Calculated properties

We ran PBEsol on a (001) slab of tantalum disilicide (I4/mmm) (16.3 Å film) and found that its D(E_F) is 0.314 states/eV per atom.
When a (001) slab of WCu (Cmme) (8.0 Å film) is calculated with LDA (remark: doubtful), the D(E_F) is 0.755 states/eV per atom.
When a (010)-cut slab of CaZrSi2 (about 8 Å thick (on the ordered crystal's own axes), with Mg for the outermost Ca) is calculated with PBE, the D(E_F) is 0.831 states/eV per atom.
We ran PBE+rVV10L on NbSSe (P6_3mc) and found that its D(E_F) is 0.991 states/eV per atom.
When Co2NiSi6 (I4/mmm) is calculated with PBEsol, the D(E_F) is 0.234 states/eV per atom.
When B20 nickel monosilicide (P2_13) is calculated with PBE, the D(E_F) is 0.314 states/eV per atom.
We ran PBE+D3(BJ) on CdSiS3 (P3m1) and found that its D(E_F) is 0.313 states/eV per atom.
We ran r²SCAN+SOC on a (11-20) slab of ordered Ta0.5Nb0.5N (P-6m2) (8.9 Å film) and found that its D(E_F) is 0.195 states/eV per atom.
We ran PBE+D3(BJ) on SnPtSe4 (C2/m) and found that its D(E_F) is 0.119 states/eV per atom.
We ran r2SCAN on a (001)-cut slab of W2Re (about 13 Å thick ({110} on the underlying cubic axes)) and found that its D(E_F) is 0.802 states/eV per atom.
When Ta2PdSe6 (C2/m) is calculated with PBE+D3(BJ), the D(E_F) is 0.189 states/eV per atom.
When TiSnSe4 (P2/m) is calculated with r²SCAN+SOC, the D(E_F) is 0.234 states/eV per atom.